Simulation summary

compound, system, functional, remark, T_max of the ALD window (temperature scan from 50 to 400 °C) [°C]
three-step CpNiNO/O3/H2 thermal ALD process for Ni on a Ni(111) surface, "doses: 10 Pa for 2 s then 100 Pa for 10 s then 100 Pa for 10 s, with 5 s purges", a mean-field microkinetic model on r2SCAN+rVV10//rev-vdW-DF2 (worse than guessing on published processes), "this model missed its lab check; the model has no sink for the precursor's carbon, so any that stays limits growth; no sign that the precursor is stable; the window has gaps", 400
"Rh growth on Rh(211) by thermal ALD with successive exposures to (1,5-cyclooctadiene)(cyclopentadienyl)rhodium, O2 and H2", "doses: 10 Pa for 2 s then 100 Pa for 10 s then 100 Pa for 10 s, with 5 s purges, cod: 1,5-cyclooctadiene", a mean-field microkinetic model on rev-vdW-DF2 (worse than guessing on published processes), "this model missed its lab check; every site acts as a step edge in the model; the precursor already loosens a ligand as it lands; the model has no sink for the precursor's carbon, so any that stays limits growth; no sign that the precursor is stable; saturation is unsure, as dense layers rebuild the surface; the precursor may go on decomposing, so the real window may end far lower; the film may be impure", 400
thermal ALD cycle NiCl2 → purge → SiH4 → purge for NiSi on the Ni/Si-terminated (111) surface of NiSi, "doses: 10 Pa for 2 s then 100 Pa for 10 s, with 5 s purges", a mean-field microkinetic model on optB88-vdW//rev-vdW-DF2 (worse than guessing on published processes), "this model missed its lab check; growth may be false or begin too cold, as the functionals may put it too far downhill; growth from the precursor alone may be false; some by-products' volatility is assumed; a dose's limit may be the assumed depth at some temperatures", 225
"thermal ALD of Ir on Ir(100) from Ir(C2H4)2(acac), then O3, then H2", "doses: 10 Pa for 2 s then 100 Pa for 10 s then 100 Pa for 10 s, with 5 s purges, acac: acetylacetonate", a mean-field microkinetic model on rev-vdW-DF2 (worse than guessing on published processes), "this model missed its lab check; the precursor already loosens a ligand as it lands; the model has no sink for the precursor's carbon, so any that stays limits growth; no sign that the precursor is stable; the precursor may go on decomposing, so the real window may end far lower; the film may be impure; near this end, the outcome rests on a by-product's vapour pressure, which is very unsure; near this end, etching may be this functional's error", 350
"thermal ALD of Ru on Ru(0001) from Ru(hfac)2(CO)2, then O2, then H2", "doses: 10 Pa for 2 s then 100 Pa for 10 s then 100 Pa for 10 s, with 5 s purges, hfac: hexafluoroacetylacetonate", a mean-field microkinetic model on r2SCAN+rVV10//rev-vdW-DF2 (worse than guessing on published processes), "this model missed its lab check; the model has no sink for the precursor's carbon, so any that stays limits growth; no sign that the precursor is stable", 400